Calculated properties

* HfZrO4 (space group P-1), interstitial Zn, an ordered alloy: HSE06 distance from the Zn atom to its nearest neighbour, O (charge +2) 1.92 Å, distance from the Zn atom to its nearest neighbour, O (charge 0) 1.91 Å